Simulation summary

Q: What does DFT-LDA give for the (11-20) surface of Ca2SeTe (R-3m) (8.7 Å film)?
A: The ionization energy is 4.36 eV.

Q: What does r²SCAN give for a (100)-oriented SiGe5 surface (I-4m2, no. 119) (hydrogen-terminated film, 6.0 Å thick)?
A: The ionization energy is 4.74 eV.

Q: What does DFT-LDA give for a (11-20)-oriented CdZnSe2 surface (P3m1, no. 156) (6.3 Å thick film)?
A: The ionization energy is 5.92 eV.

Q: What does GGA-PBE give for a (110)-oriented half-Heusler TiNiSi surface (7.8 Å thick film)?
A: The ionization energy is 4.06 eV.

Task: estimate the GGA-PBEsol result for the (11-20) surface of InGaNAs (P3m1) (3.8 Å film).
Answer: ionization energy 5.36 eV

Q: What does HSE give for a (100)-oriented InGaS3 surface (C2/m, no. 12) (8.0 Å thick film)?
A: The ionization energy is 7.51 eV.

Task: estimate the r²SCAN result for the (100) surface of orthorhombic MgSiN2 (Pna21) (13.2 Å film).
Answer: ionization energy 4.98 eV

Q: What does GGA-PBEsol give for a (110)-oriented LiSi2N3 surface (Cmc2_1, no. 36) (4.6 Å thick film)?
A: The ionization energy is 5.24 eV.